Computed values

According to PET-OMat-S (machine-learned potential), antifluorite Rb2Se (Fm-3m) has a formation energy of -1.06 eV/atom.

At the PBEsol level, ZrSnGeSiO8 (Pm) (SL with (m, n) = (1, 1)) shows a formation energy of -2.33 eV/atom.

According to PBEsol, PtAg4 (R-3m) has a density of states within about 0.4 eV of the Fermi level of 0.316 states/eV per atom.

At the PBE level, GaAlN2 (Pmc21) shows a hole mass (harmonic mean over directions) of 0.596 m_e.

At the AM05 level, Li2F (P-3m1) shows a density of states within about 0.4 eV of the Fermi level of 0.137 states/eV per atom.

According to r2SCAN, Ag2AlInTe4 (P2221) (SL with (m, n) = (2, 2)) has a density of 5.561 g/cm³, a mean distance to the nearest neighbour of 2.721 Å, a lattice constant a of 6.454 Å, a lattice constant b of 12.48 Å, a lattice constant c of 6.438 Å and a mean distance from Al to its 4 nearest neighbours of 2.642 Å.

At the PBE level, VGeSi (F222) shows a formation energy of -0.26 eV/atom.

According to rev-vdW-DF2, a 2D sheet of SnBiSbS4 (bilayer, 0° twist, S atop S) (remark: doubtful) has an ionization potential of 5.98 eV.

At the PBE level, Sc2Nb2AuAg (Cm) shows a density of states within about 0.4 eV of the Fermi level of 0.800 states/eV per atom.

At the r2SCAN+D3(BJ) level, a 2D sheet of CoO2 (cobalt(IV) oxide) shows a formation energy of -0.95 eV/atom.

According to HSEsol, a sheet of MoS2 has an electron affinity of 4.00 eV.

According to PBEsol, InGaNAs (Pmm2) has a density of states within about 0.4 eV of the Fermi level of 0.226 states/eV per atom.

According to PBE+D3, InGaB2P2Sb2 (P3m1) (SL with (m, n) = (3, 3)) (remark: doubtful: the gap is so narrow that the bands may be crossed or inverted) has a computed band gap of 0.04 eV.

According to PBEsol, Ge2NbSiC2Sn2 (P3m1) (SL with (m, n) = (2, 2)) has a formation energy of 0.55 eV/atom.

At the MS2 level, Ta2Ti2Si3Ge (Pmmm) (1 + 1 superlattice) shows a density of states within about 0.4 eV of the Fermi level of 0.479 states/eV per atom.

At the PBEsol level, a sheet of MoTe2 (two layers, turned 180°, Te over Te) shows a computed band gap of 1.09 eV.